According to r²SCAN+D3(BJ), Ga7AlP8 (P-4m2) (-1.2% biaxial strain in the (001) plane) has an electron effective mass of 0.32 electron masses.

At the r²SCAN level, orthorhombic Al<sub>4</sub>As<sub>3</sub>Sb (Amm2) (remark: doubtful) shows an electron effective mass of 0.21 electron masses.

At the PBE level, Rb2FBr (P4/mbm) (-0.5% uniaxial strain along [100]) shows an electron effective mass of 0.41 electron masses.

At the PBE+D3(BJ) level, orthorhombic CsCu<sub>2</sub>Br<sub>3</sub> (Cmcm) (under uniaxial strain of +0.5% in the [010] direction) shows an electron effective mass of 0.33 electron masses.